* Ag2Ni5Sn (space group I4/mmm), on the lattice of Ni5Cu2Sn: v2-sregTM electronic density of states near the Fermi level (within about 0.2 eV) 0.865 states/eV per atom
* N2TeZr2 (space group P63/mmc): r2SCAN electronic density of states near the Fermi level (within about 0.2 eV) 0.092 states/eV per atom